Cd2SeTe (space group Pmmn); DFT-r2SCAN; formation energy per atom -0.49 eV per atom
Ca2BaSeO6 (space group No. 148), -1% equibiaxial strain in (0001); DFT-PBEsol; cell volume per atom 13.9 A^3/atom